Simulation summary

[one-shot HSE06 on r2SCAN+rVV10 orbitals and geometries] a free-standing (112) film of 8 cation layers cut from tetragonal (P42/nmc) Hf0.5Zr0.5O2, indexed on a 3.6 × 3.6 × 5.2 Å cell, Hf and Zr in alternate planes, with 1 × (3 O replaced by 2 N) on each face per 37 Å² cell (remark: not checked against measurements; it may have no barrier to the lower form; only metastable; the k-mesh can miss a band edge): electron affinity (from the bulk band edge, face with the higher vacuum level) = 0.97 eV, electron affinity (from the bulk band edge, face with the lower vacuum level) = 0.89 eV
[one-shot HSE06 on r2SCAN+rVV10 orbitals and geometries] free-standing (0001) film of 4 cation layers cut from hexagonal (P-3m1) La2O3, indexed on a 3.9 × 3.9 × 6.1 Å cell, at +2% biaxial strain, bare (remark: not checked against measurements; the k-mesh can miss a band edge): electron affinity (from the bulk band edge, mean of both faces) = 0.65 eV
[r2SCAN+rVV10] isolated slab with 8 metal-atom layers built from bulk non-polar Pbcn ZrO2 in the (101) orientation, indexed on a 5.0 × 5.6 × 5.2 Å cell, with 2 H2O taken up on each face per 41 Å² cell (remark: not checked against measurements; the Pbcn crystal isn't quite a minimum; it may have no barrier to the lower form; sensitive to the arrangement of H; only metastable; the k-mesh can miss a band edge): electron affinity (from the bulk band edge, mean of both faces) = 1.98 eV
[one-shot HSE06 on r2SCAN+rVV10 orbitals and geometries] unsupported 8-cation-layer (110) slab cleaved from ferroelectric o-HfO2 (Pca21), polar axis c, with 3 H2O taken up on each face per 36 Å² cell (remark: not checked against measurements; sensitive to the arrangement of H; the k-mesh can miss a band edge): electron affinity (from the bulk band edge, mean of both faces) = 0.29 eV
[one-shot HSE06 on r2SCAN+rVV10 orbitals and geometries] unsupported (110) thin film of I41/amd anatase TiO2 with a thickness of 13 metal-atom layers, bare (remark: not checked against measurements; one-shot gaps come out too wide in this compound; the k-mesh can miss a band edge): electron affinity (from the bulk band edge, mean of both faces) = 3.96 eV
[one-shot HSE06 on r2SCAN+rVV10 orbitals and geometries] substrate-free SnO2 film (tetragonal rutile, P42/mnm) with (101) orientation and 6 layers of cations, with 1 × (3 O replaced by 2 N) on each face per 27 Å² cell (remark: not checked against measurements; a one-shot gap may be too wide; the k-mesh can miss a band edge): electron affinity (mean of both faces) = 5.36 eV, theoretical band gap (counting any surface states) = 2.1 eV
[r2SCAN+rVV10] (010)-cut slab of θ-Al2O3 (C2/m) with 10 cationic layers and vacuum on both sides, indexed on a 11.8 × 2.9 × 5.6 Å cell, bare (remark: not checked against measurements; the k-mesh can miss a band edge): electron affinity (from the bulk band edge, mean of both faces) = 1.99 eV
[r2SCAN+rVV10] freestanding Ga2O3 membrane with (100) faces and 6 cation layers, taken from the β polymorph (C2/m), indexed on a 12.2 × 3.0 × 5.8 Å cell, 2×1 cell, with 2 × (O replaced by 2 F) on each face per 35 Å² cell (remark: not checked against measurements; the k-mesh can miss a band edge): electron affinity (from the bulk band edge, mean of both faces) = 6.42 eV